With PBEsol, we obtain for Pb2Hg2SeTe3 in #166 a VRH shear modulus G of 16.50 GPa, a Young's modulus (Voigt–Reuss–Hill average) of 44.80 GPa, a C11 of 71.65 GPa, a C12 of 42.08 GPa, a C13 of 42.83 GPa and a C33 of 73.16 GPa.
With PBEsol, we obtain for HfTiCN in R3m (on the lattice of VTiCN) a density of states N(E) averaged over approximately E_F ± 0.2 eV of 0.246 states/eV per atom, an avg. Fermi velocity v_F of 7.790 10⁵ m/s, an isotropically averaged Drude plasma energy of 6.988 eV, an ab-plane unscreened plasma frequency of 6.878 eV, a Drude plasma energy ħω_p along the c axis of 7.203 eV and a mean ρ_0 × λ over crystal directions of 8.466 10⁻¹⁶ Ω m².
With SCAN+rVV10, we obtain for ordered Mo0.25W0.75 in #71 (-2% biaxial strain parallel to (010)) a density of states N(E) averaged over approximately E_F ± 0.2 eV of 0.454 states/eV per atom, an avg. Fermi velocity v_F of 8.030 10⁵ m/s, a strain energy of 24.61 meV/atom and an avg. in-plane stress (+ = tension) of -12.82 GPa.
With r2SCAN, we obtain for Li2Si in #166 a c-axis resistivity–mean free path product of 65.66 10⁻¹⁶ Ω m².